formula; system; method; remark; lg(r/s⁻¹) per free surface site at 150 °C, starting from the gas at a pressure of 1 Torr; lg(r/s⁻¹) per free surface site at 250 °C, starting from the gas at a pressure of 1 Torr; lg(r/s⁻¹) per free surface site at 350 °C, starting from the gas at a pressure of 1 Torr; log10 k (k in s⁻¹) at 150 °C, starting from the adsorbed state; log10 k (k in s⁻¹) at 250 °C, starting from the adsorbed state; log10 k (k in s⁻¹) at 350 °C, starting from the adsorbed state
low-cristobalite SiO₂(101) with 4.9 F per nm²; ligand transfer F* + SiHCl(CH3)2 → H* + SiFCl(CH3)2, which hands H to a top Si atom (originally bonded to 3 O and 1 F), lateral cell area of 1.63 nm²; transition-state theory on HSE06-D3(BJ)//r²SCAN+rVV10; r2SCAN+rVV10 missed its lab check on barriers; -16.5; -13.3; -11.1; -10.0; -5.9; -3.1